crystal; symmetry; case; functional; lowest optical phonon frequency at Γ (imaginary shown as negative) [cm^-1]
tetragonal B4SbAs2P; P-42m, no. 111; -; PET-OMat-S (machine-learned potential); 161.2
MoTe2; -; 2D form, uniaxially strained by +4.8% along a shortest lattice vector; MACE-MPA-0 (machine-learned potential); 107.6